DFT results

Zr6C5 [C2/m] by r²SCAN => V/N 14.3 A^3/atom